Simulation summary

We ran r2SCAN+rVV10 on the reaction N-H* + Hf(OtBu)4 → N-Hf(OtBu)3* + tBuOH (Hf(OtBu)4 = tetrakis(tert-butoxo)hafnium) on amorphous Si$_3$N$_4$, surface groups: 4.3 NH$_2$/nm² + 4.3 NH/nm² (lateral cell area: 2.33 nm²) (remark: this method missed its lab check on barriers; its edge-sharing tetrahedra may be unusually reactive; one patch of a glass that a learned potential made; the slab has a lower form) and found that its activation barrier from the adsorbed state is 0.52 eV and its ΔE$_{TS}$ (vs. separated reactants) is -0.98 eV.

We ran optB88-vdW//rev-vdW-DF2 on the reaction BN* → B* + N* on Ru(0001) (remark: not checked against measurements) and found that its reaction energy E$_{rxn}$, non-interacting separate adsorbates is -0.34 eV.

When an O atom (bonded to 2 In and 2 Zn at 1.96 to 2.20 Å) in amorphous In-Ga-Zn oxide (In:Ga:Zn = 1:1:4) (defect-free, quenched sample 3) is calculated with r²SCAN (remark: such values missed their lab check; a learned potential made the glass), the oxygen-17 quadrupolar coupling C_Q is -2.58 MHz and the η$_Q$ is 0.49.

We ran r²SCAN on an O atom (bonded to 3 In and 1 Zn; 3.59 Å from the defect) at interstitial H (charge +1; as a hydroxyl; nearest metals Ga at 2.3 Å, Zn at 2.4 Å, Ga at 2.7 Å, Zn at 2.9 Å and Ga at 3.6 Å) in amorphous phase of In-Ga-Zn-O with 1:1:2 cation stoichiometry (remark: such values missed their lab check; a learned potential made the glass) and found that its oxygen-17 quadrupolar coupling C_Q is 3.09 MHz and its η$_Q$ is 0.72.